Crystal, Symmetry, Functional, Remark, E_form [eV per atom]
ordered Sn0.5Ge1.5SiN4, "Pm, #6", DFT (LDA), doubtful: it includes the strain energy of another functional's geometry, -0.6